{"formula": "intermetallic Pd6CuSn2", "sg": "P42/mnm, #136", "xc": "r²SCAN", "mass density [g/cm^3]": 11.12, "energy relative to competing phases [meV/atom]": 5, "cohesive energy [eV per atom]": 4.33, "density of states at the Fermi energy [per eV per atom]": 0.39}
{"formula": "Ac1 Ba16 Cu7 O48 Ta1 Te7", "sg": "P4/m, #83", "xc": "r2SCAN+U", "mass density [g/cm^3]": 6.93, "energy relative to competing phases [meV/atom]": 39}
{"formula": "Sc3Al5O12 (scandium aluminum oxide)", "sg": "Ia-3d, #230", "xc": "r²SCAN", "mass density [g/cm^3]": 3.86, "energy relative to competing phases [meV/atom]": 27, "cohesive energy [eV per atom]": 6.69}
{"formula": "Sr7Cu16HgO24 (strontium copper mercury oxide)", "sg": "Pmm2, #25", "xc": "r2SCAN+U", "mass density [g/cm^3]": 5.84, "energy relative to competing phases [meV/atom]": 38}